First-principles data

We ran r²SCAN+rVV10 on an Ag_Zn center in ZnCd2Te3 in Cm, No. 8 (1 in 5) and found that its substitutional energy is 1.47 eV.